Simulation summary

| Formula | Case | Theory | Remark | Result |
|---|---|---|---|---|
| the reaction CH3C(CH2)(CH3)NH2* + O* → CH3C(CH)(CH3)NH2* + OH* on Mo(110) | - | optB88-vdW//rev-vdW-DF2 | not checked against measurements | reaction energy (each species adsorbed separately) 0.54 eV |
| bare Ru(0001) | reaction TiCl4 → TiCl3* + Cl* at a full inhibitor layer of acetylacetone (enol) (bound by Hacac → C5H7O2* + ½ H2; 2.5 per nm²), less one molecule per cell,, 1.57 nm² cell | rev-vdW-DF2//r2SCAN+rVV10 | not checked against measurements; other bonds change too | reaction energy (from the separated reactants to the adsorbed products) -1.81 eV |